{"compound": "monoclinic F6SrTe", "space_group": "#12", "method": "HSE06", "theoretical bandgap [eV]": 5.7}
{"compound": "rhombohedral Co3Fe3Ni", "space_group": "#160", "method": "MEAM (force field)", "bulk modulus K [GPa]": 190}
{"compound": "triclinic AsGa6P4Sb", "space_group": "#1", "method": "r²SCAN", "remark": "doubtful", "electron effective mass m* [mₑ]": 0.24}
{"compound": "In3Ga4P2As5", "space_group": "Cm", "method": "PBEsol", "remark": "doubtful: the gap is so narrow that the bands may be inverted", "electron effective mass m* [mₑ]": 0.02}